TlHfS2Cl [P21/m], -3% uniaxial strain along [010] by HISS => computed band gap 2.50 eV
FeNi2Te4 [C2/m] by DFT (PBEsol) (remark: without LO-TO splitting) => top zone-centre optical mode 214 1/cm
ordered AlAs₀.₅Sb₀.₅ [P3m1], -0.5% biaxial strain in the (0001) plane by r2SCAN+rVV10 => strain energy per atom 0.613 meV/atom, average in-plane normal stress (+ tensile, − compressive) -0.748 GPa
Ba₂BiO₆Os [R3̄], at 3 GPa by HSE06 hybrid DFT (remark: not the ground state) => computed band gap 2.16 eV
CaO₆Sc₂Ti [R3̄] by r2SCAN+rVV10 (remark: doubtful) => CBM effective mass 3.48 m₀
CsI₆LaTl₂ [R3] by r2SCAN meta-GGA => direction-averaged hole mass mh (harmonic mean) 0.884 m₀
V3Ag2 [I4/mmm] by DFT (PBEsol) => elastic constant C33 167.6 GPa, elastic constant C44 64.47 GPa, Hill-averaged Poisson ratio 0.349, isotropic aggregate VP 5.142 km s⁻¹, transverse wave speed cT in a polycrystalline solid 2.475 km s⁻¹, Debye temperature derived from elastic moduli 339.7 K
ordered Cu₃Sn₀.₅Ge₀.₅ [P6̄m2] by r2SCAN+SOC => computed band gap 0.00 eV
ordered Ga₀.₈Al₀.₂As₀.₂P₀.₈ [R3m] by r2SCAN meta-GGA => volumetric mass density 4.030 g/cm3, nearest-neighbor distance averaged over all atoms 2.370 Å, unit cell dimension a 3.889 Å, lattice constant c 47.62 Å, mean P-site bond distance (CN = 4) 2.372 Å
Ba₂FO₃Sc [P4/nmm] by DFT (PBEsol) (remark: without LO-TO splitting) => top zone-centre optical mode 588 1/cm
CaPd2P4 [I4/mmm] by DFT (PBEsol) => ΔEf -0.62 eV/atom
hcp nickel, +3% shear strain between [1-100] and [11-20] by r2SCAN meta-GGA (remark: without LO-TO splitting) => top zone-centre optical mode 289 1/cm
BaCa₂Mg [P4/mmm] by r2SCAN+SOC => density of states N(E) averaged over approximately EF ± 0.2 eV 1.248 states/eV per atom, mean magnitude of the group velocity on the Fermi surface 2.854 10⁵ m/s
Ag₂CdSe₂SiTe₂ [C2] by HLE16 => CBM effective mass 0.18 m₀
AlNb₂V₃ [R3̄m], +1.2% biaxial strain in the (11-20) plane by r2SCAN+SOC => cell volume per atom 15.4 Å3/atom
MnAg3S4 [I-42m] by PBEsol+DMFT => largest long-lived d-shell local moment in the paramagnetic state 2.038 Bohr magnetons, largest equal-time local magnetic moment of any d shell 2.635 Bohr magnetons